Simulation summary

underdense amorphous InGaZnO4 of density 4.75 g/cm³, O atom (neighbours Ga at 1.85 Å (which has 4 O), Zn at 2.00 Å (4 O), In at 2.11 Å (5 O)), undefected host, quenched structure no. 1 by r2SCAN meta-GGA (remark: not checked against measurements; a learned potential made the glass) → initial-state contribution to the O 1s binding energy shift from the average over O atoms in the defect-free film -0.09 eV